First-principles data

A complex of As at a substitutional site and Zn at a substitutional site (As_Si–Zn_Si) in diamond cubic silicon (Fd-3m, no. 227) (charge 0, spin 1/2, about Cs symmetry, nucleus: Si with 4 Si at 2.35 to 2.36 Å, 3.81 Å from the atom with the most spin, mean of 2 alike, the higher in isotropic coupling's size of 2 such) was studied in HSE06, where its ∫(ρ↑ − ρ↓) dV over the atom's Voronoi cell equals 0.018 electrons, its site-projected net spin of s character (PAW sphere) equals 0.001 electrons and its p contribution to the site's PAW-sphere spin magnetisation equals 0.008 electrons.